4H-SiC (P63mc), C on Si's site next to vanadium (V, which isn't a vacancy) on Si's site, 4H polytype, charge +1, Cs symmetry
functional: HSE06 at r2SCAN's lattice
remark: the defect has a further local mode, which wasn't calculated
mean separation of the defect's carbon atom from 4 neighbouring carbon atoms: 1.658 angstrom